GGA-PBE gives NaLiNb2O6 (R3) a ΔE<sub>mix</sub> vs. R-3 LiNbO<sub>3</sub> and R-3 NaNbO<sub>3</sub> of 9.091 meV atom⁻¹.